Compound & Space group & System & Method & Remark & Result \\
\hline
amorphous In-Ga oxide (In:Ga = 1:5) & - & Ga atom (neighbours O at 1.86, 1.89, 1.92 and 2.04 Å; H at 1.82 Å; nearest metal Ga at 3.05 Å; 1.82 Å from the defect) at an O vacancy holding one H (charge -1; as H on metal; the missing O was bonded to 3 Ga; nearest metals Ga at 1.9 Å, Ga at 2.1 Å, Ga at 2.2 Å, Ga at 3.2 Å and Ga at 3.3 Å) & LAK ΔSCF on r2SCAN geometries & not checked against measurements; a learned potential made the glass; metals trap two of the electrons, and in HSE06 such forms are almost never as stable as charge +1; without the cell's charged background, about 0.2 eV higher per unit of positive charge & core-level Ga 2p binding-energy shift (relative to its element's mean in the defect-free film) -0.37 eV \\
pseudomorphic Al0.25Ga0.75N on GaN(0001) & - & Ga atom (bonded to 3 N at 1.86 to 1.87 Å; 2.4 Å from the defect's centre; 6.0 Å into the GaN from the interface at the Ga face (0001) of GaN) at an N vacancy (charge +3; 6.2 Å into the GaN from the interface at the N face (000-1) of GaN) in a stack & HSE06 ΔSCF & atoms' shifts narrowly missed their lab check; one small model of the interface; the alloy is an ordered stand-in & core-level Ga 2p binding-energy shift (relative to the same atom without the defect) 1.95 eV \\
amorphous Ga-Zn oxide (Ga:Zn = 2:1) & - & Ga atom (with a share of the trapped electrons; neighbours O at 1.91, 1.95 and 2.05 Å; nearest metal Zn at 2.39 Å; 2.9 Å from the defect) at interstitial H (charge -1; as a hydroxyl; nearest metals Ga at 2.4 Å, Ga at 2.6 Å, Ga at 2.9 Å, Zn at 3.0 Å and Ga at 3.1 Å) & r2SCAN ΔSCF & not checked against measurements; a learned potential made the glass; metals trap two of the electrons; without the cell's charged background, about 0.2 eV higher per unit of positive charge & core-level Ga 2p binding-energy shift (relative to its element's mean in the defect-free film) -0.54 eV \\
a-GaZnO (Ga:Zn = 5:1) & - & Ga atom (with a share of the trapped electrons; neighbours O at 1.85, 1.87 and 1.96 Å; nearest metal Zn at 2.64 Å; 1.7 Å from the defect) at an O vacancy (charge 0; the missing O was bonded to 2 Ga and 1 Zn; nearest metals Zn at 1.6 Å, Ga at 1.7 Å, Ga at 1.7 Å, Ga at 3.2 Å and Ga at 3.7 Å) & LAK ΔSCF on r2SCAN geometries & not checked against measurements; a learned potential made the glass & core-level Ga 2p binding-energy shift (relative to its element's mean in the defect-free film) 0.04 eV \\
a-InGaO (In:Ga = 1:2) & - & Ga atom (neighbours O at 1.91, 1.97, 2.04, 2.09 and 2.34 Å; H at 1.65 Å; nearest metal Ga at 3.04 Å; 1.65 Å from the defect) at interstitial H (charge -1; as H on metal; nearest metals Ga at 1.7 Å, Ga at 1.9 Å, In at 3.3 Å, Ga at 3.4 Å and Ga at 3.4 Å) & LAK ΔSCF on r2SCAN geometries & not checked against measurements; a learned potential made the glass; usually not the lowest form at this charge; without the cell's charged background, about 0.2 eV higher per unit of positive charge & core-level Ga 2p binding-energy shift (relative to its element's mean in the defect-free film) -0.25 eV \\
amorphous In-Ga oxide (In:Ga = 2:1) & - & Ga atom (with a share of the trapped electrons; neighbours O at 1.93, 1.93, 2.01 and 2.05 Å; nearest metal In at 2.86 Å; 1.86 Å from the defect) at an O vacancy (charge 0; the missing O was bonded to 1 In and 2 Ga; nearest metals In at 1.5 Å, Ga at 1.9 Å, In at 3.2 Å, Ga at 3.2 Å and Ga at 3.4 Å) & LAK ΔSCF on r2SCAN geometries & not checked against measurements; a learned potential made the glass; includes a lasting rearrangement of the glass & core-level Ga 2p binding-energy shift (relative to its element's mean in the defect-free film) -0.46 eV \\
zinc blende gallium arsenide & F-43m & Be_Ga defect, charge -1, atom: Ga with 4 As at 2.45 to 2.47 Å, 3.9 Å from the defect & r2SCAN ΔSCF & such values missed their lab check, which had only other elements; one k-point can split like atoms by about 0.3 eV & core-level Ga 2p binding-energy shift (relative to the perfect crystal) -0.27 eV; initial-state part of the Ga 2p shift (relative to the perfect crystal) -0.27 eV; final-state (screening) part of the Ga 2p shift (relative to the perfect crystal) 0.00 eV \\
beta-Ga2O3 & C2/m & C on O's site next to Hf on Ga's site, charge -1, on the Ga site with 6 O at 1.94 to 2.08 Å and the O site with 4 Ga at 1.87 to 2.08 Å, atom: Ga with 1 C at 1.92 Å and 5 O at 1.93 to 2.48 Å, 1.9 Å from the defect & PBEsol ΔSCF on r2SCAN geometries & such values missed their lab check, which had only other elements & core-level Ga 2p binding-energy shift (relative to the same site in the perfect crystal) -1.00 eV; core-level Ga 2p binding-energy shift (relative to the mean over Ga's sites in the perfect crystal) -1.07 eV \\